Computed values

Ba2LaPd4Sn3 [C222, no. 21], cesium substituting for barium, substituted fraction x = 1/6; DFT-r2SCAN; DOS near EF (about ±0.4 eV): 0.574 states/eV per atom
TaW2S4Se2 [Cm, no. 8], neutral vacancy on the selenium sublattice (next to 1 Ta and 2 W), cell size N_atoms = 27; LAK; DOS near EF (about ±0.4 eV): 0.374 states/eV per atom
SrMg4AgZn2 [R-3m, no. 166]; DFT-PBEsol; DOS near EF (about ±0.4 eV): 0.427 states/eV per atom
Sc6PAs5 [C2/m], Ge substituting for As (site 3 of 3), 1 in 20; DFT-r2SCAN; DOS near EF (about ±0.4 eV): 0.144 states/eV per atom